* monoclinic HfO2 (space group P21/c, no. 14), Ag_Hf, charge +2, spin 1/2, about C1 symmetry, nucleus: O with 1 Ag at 2.10 Å and 3 Hf at 2.23 to 2.50 Å, 2.56 Å from the atom with the most spin: HSE06 PAW-sphere p spin population of the atom 0.069 electrons
* α-cristobalite SiO2(101) with a single-silanol density of 4.9 nm⁻², band of the O-H stretch of hydrogen-bonded OH bonded to Si (the higher in wavenumber of 2 such; one mode per cell) at the reacting site after the step Hf-O-H* + AlMe3 → Hf-O-AlMe2* + CH4 (earlier: HfCl4 binds at O-H and loses Cl as HCl, then H2O replaces the grafted group's Cl with OH, releasing HCl (three times)), computational cell 1.6 nm² in area: PBEsol (remark: such values missed their lab check in r2SCAN+rVV10; the product may have lower forms) harmonic vibrational wavenumber ν̃ 3367 cm^-1